We ran r²SCAN on the 197Au Mössbauer spectrum of Y2AuIn [Amm2] and found that its quadrupole splitting ΔEQ of Au is 2.62 mm/s, its principal EFG component Vzz at the Au site is 24.6 ×10²¹ V/m² and its asymmetry parameter η of the Au EFG tensor is 0.20.
When Ir-193 Moessbauer spectrometry of Mg₂Ir₂PdZn₅ [P4/mbm] is calculated with r²SCAN, the quadrupole splitting ΔEQ of Ir is -1.49 mm/s, the principal EFG component Vzz at the Ir site is -9.37 ×10²¹ V/m² and the asymmetry parameter η of the Ir EFG tensor is 0.43.
We ran r²SCAN on the 197Au Mössbauer spectrum of Zr4AuGe [P4/mcc] and found that its quadrupole splitting ΔEQ of Au is 1.01 mm/s, its principal EFG component Vzz at the Au site is 9.53 ×10²¹ V/m² and its asymmetry parameter η of the Au EFG tensor is 0.00.
We ran r²SCAN on Ir-193 Moessbauer spectrometry of AcScIrO₆ [P312] and found that its quadrupole splitting ΔEQ of Ir is -0.07 mm/s, its principal EFG component Vzz at the Ir site is -0.42 ×10²¹ V/m² and its asymmetry parameter η of the Ir EFG tensor is 0.86.
When the 193Ir Mössbauer spectrum of Mo2IrPt [Pmmm] is calculated with r²SCAN, the quadrupole splitting ΔEQ of Ir is 1.27 mm/s, the principal EFG component Vzz at the Ir site is 7.84 ×10²¹ V/m² and the asymmetry parameter η of the Ir EFG tensor is 0.57.
When Ir-193 Moessbauer spectrometry of Zr₃NiIr₂Zn₃ [P6̄2m] is calculated with r²SCAN, the quadrupole splitting ΔEQ of Ir is 4.48 mm/s, the principal EFG component Vzz at the Ir site is 29.1 ×10²¹ V/m² and the asymmetry parameter η of the Ir EFG tensor is 0.00.
When Ir-193 Moessbauer spectrometry of LaCoIr₂Ga₄ [R3̄m] is calculated with r²SCAN, the quadrupole splitting ΔEQ of Ir is -0.14 mm/s.
When Au-197 Moessbauer spectrometry of YbAuBi [P6₃mc] is calculated with r2SCAN+rVV10, the quadrupole splitting ΔEQ of Au is 0.26 mm/s, the principal EFG component Vzz at the Au site is 2.48 ×10²¹ V/m² and the asymmetry parameter η of the Au EFG tensor is 0.00.
When Ir-193 Moessbauer spectrometry of Sc₅IrCu₄ [P4/mmm] is calculated with r²SCAN, the quadrupole splitting ΔEQ of Ir is -0.39 mm/s, the principal EFG component Vzz at the Ir site is -2.56 ×10²¹ V/m² and the asymmetry parameter η of the Ir EFG tensor is 0.00.
We ran r²SCAN on Ir-193 Moessbauer spectrometry of YIrSi [P4/nmm] and found that its quadrupole splitting ΔEQ of Ir is -0.62 mm/s, its principal EFG component Vzz at the Ir site is -4.05 ×10²¹ V/m² and its asymmetry parameter η of the Ir EFG tensor is 0.00.
We ran r²SCAN on Ir-193 Moessbauer spectrometry of Rb₄IrF₁₀ [I4/m] and found that its quadrupole splitting ΔEQ of Ir is 4.22 mm/s, its principal EFG component Vzz at the Ir site is 27.4 ×10²¹ V/m² and its asymmetry parameter η of the Ir EFG tensor is 0.00.
We ran r²SCAN on Ir-193 Moessbauer spectrometry of YRuIrGe₂ [I4̄m2] and found that its quadrupole splitting ΔEQ of Ir is 1.24 mm/s, its principal EFG component Vzz at the Ir site is 8.04 ×10²¹ V/m² and its asymmetry parameter η of the Ir EFG tensor is 0.00.
When Au-197 Moessbauer spectrometry of Na₂AuAs [Cmcm] is calculated with r²SCAN, the quadrupole splitting ΔEQ of Au is -5.04 mm/s, the principal EFG component Vzz at the Au site is -45.5 ×10²¹ V/m² and the asymmetry parameter η of the Au EFG tensor is 0.51.
When the 193Ir Mössbauer spectrum of La8IrPd2 [C2/m] is calculated with r²SCAN, the quadrupole splitting ΔEQ of Ir is -2.29 mm/s, the principal EFG component Vzz at the Ir site is -14.4 ×10²¹ V/m² and the asymmetry parameter η of the Ir EFG tensor is 0.44.
We ran r²SCAN on Au-197 Moessbauer spectrometry of Pd₂PtAgAu₄ [P4/mmm] and found that its quadrupole splitting ΔEQ of Au is 0.49 mm/s, its principal EFG component Vzz at the Au site is 4.11 ×10²¹ V/m² and its asymmetry parameter η of the Au EFG tensor is 0.84.
We ran r2SCAN+rVV10 on Au-197 Moessbauer spectrometry of BaLaAu₂Sb₂ [P6₃/mmc] and found that its quadrupole splitting ΔEQ of Au is 1.81 mm/s, its principal EFG component Vzz at the Au site is 17.1 ×10²¹ V/m² and its asymmetry parameter η of the Au EFG tensor is 0.00.
We ran r²SCAN on Au-197 Moessbauer spectrometry of La₂AuZn₄Ge₃ [P4̄m2] and found that its quadrupole splitting ΔEQ of Au is -2.73 mm/s, its principal EFG component Vzz at the Au site is -25.7 ×10²¹ V/m² and its asymmetry parameter η of the Au EFG tensor is 0.00.
When Au-197 Moessbauer spectrometry of Y₅AuSe₄ [I4/m] is calculated with r²SCAN, the quadrupole splitting ΔEQ of Au is -1.72 mm/s, the principal EFG component Vzz at the Au site is -16.2 ×10²¹ V/m² and the asymmetry parameter η of the Au EFG tensor is 0.00.
We ran r²SCAN on Au-197 Moessbauer spectrometry of Pd₂AuAl₃ [P4/mmm] and found that its quadrupole splitting ΔEQ of Au is -0.40 mm/s, its principal EFG component Vzz at the Au site is -3.80 ×10²¹ V/m² and its asymmetry parameter η of the Au EFG tensor is 0.00.
When Ir-193 Moessbauer spectrometry of Ba₂IrPdAl₄ [Amm2] is calculated with r²SCAN, the quadrupole splitting ΔEQ of Ir is 4.39 mm/s, the principal EFG component Vzz at the Ir site is 28.4 ×10²¹ V/m² and the asymmetry parameter η of the Ir EFG tensor is 0.15.
We ran r²SCAN on Au-197 Moessbauer spectrometry of Mg₈Au₂Ga [Immm] and found that its quadrupole splitting ΔEQ of Au is 0.58 mm/s, its principal EFG component Vzz at the Au site is 5.12 ×10²¹ V/m² and its asymmetry parameter η of the Au EFG tensor is 0.64.
When Ir-193 Moessbauer spectrometry of Nb₅VIr₂ [P4̄m2] is calculated with r²SCAN, the quadrupole splitting ΔEQ of Ir is 0.40 mm/s, the principal EFG component Vzz at the Ir site is 2.25 ×10²¹ V/m² and the asymmetry parameter η of the Ir EFG tensor is 0.98.
We ran r²SCAN on Ir-193 Moessbauer spectrometry of CsKIrF₆ [P312] and found that its quadrupole splitting ΔEQ of Ir is 7.04 mm/s, its principal EFG component Vzz at the Ir site is 45.7 ×10²¹ V/m² and its asymmetry parameter η of the Ir EFG tensor is 0.00.
We ran r²SCAN on Au-197 Moessbauer spectrometry of KAu₂O₄ [I4₁/a] and found that its quadrupole splitting ΔEQ of Au is 1.75 mm/s, its principal EFG component Vzz at the Au site is 16.2 ×10²¹ V/m² and its asymmetry parameter η of the Au EFG tensor is 0.33.
When Au-197 Moessbauer spectrometry of BiAuO₂ [R3̄m] is calculated with r²SCAN, the quadrupole splitting ΔEQ of Au is -4.18 mm/s, the principal EFG component Vzz at the Au site is -39.4 ×10²¹ V/m² and the asymmetry parameter η of the Au EFG tensor is 0.00.
When Au-197 Moessbauer spectrometry of Ca₂NiAuN [P4/mmm] is calculated with r²SCAN, the quadrupole splitting ΔEQ of Au is -1.11 mm/s, the principal EFG component Vzz at the Au site is -10.5 ×10²¹ V/m² and the asymmetry parameter η of the Au EFG tensor is 0.00.
When the 193Ir Mössbauer spectrum of Na4CrIr3S8 [R-3m] is calculated with r²SCAN, the quadrupole splitting ΔEQ of Ir is 1.49 mm/s, the principal EFG component Vzz at the Ir site is 8.48 ×10²¹ V/m² and the asymmetry parameter η of the Ir EFG tensor is 0.95.
When the 197Au Mössbauer spectrum of Ba4AgAuO [Cmcm] is calculated with r²SCAN, the quadrupole splitting ΔEQ of Au is 1.65 mm/s, the principal EFG component Vzz at the Au site is 13.6 ×10²¹ V/m² and the asymmetry parameter η of the Au EFG tensor is 0.98.
We ran r²SCAN on the 197Au Mössbauer spectrum of SrAuGa [P63/mmc] and found that its quadrupole splitting ΔEQ of Au is 3.40 mm/s, its principal EFG component Vzz at the Au site is 32.1 ×10²¹ V/m² and its asymmetry parameter η of the Au EFG tensor is 0.00.
When Ir-193 Moessbauer spectrometry of CaRhIr₂B₂ [Cmmm] is calculated with r²SCAN, the quadrupole splitting ΔEQ of Ir is 1.38 mm/s, the principal EFG component Vzz at the Ir site is 7.93 ×10²¹ V/m² and the asymmetry parameter η of the Ir EFG tensor is 0.89.
We ran r²SCAN on Ir-193 Moessbauer spectrometry of ScTi₂NiIr₂Al₃ [Amm2] and found that its quadrupole splitting ΔEQ of Ir is 3.59 mm/s, its principal EFG component Vzz at the Ir site is 23.0 ×10²¹ V/m² and its asymmetry parameter η of the Ir EFG tensor is 0.26.
We ran r²SCAN on Ir-193 Moessbauer spectrometry of Ti₃IrC [Imma] and found that its quadrupole splitting ΔEQ of Ir is -1.68 mm/s, its principal EFG component Vzz at the Ir site is -10.8 ×10²¹ V/m² and its asymmetry parameter η of the Ir EFG tensor is 0.21.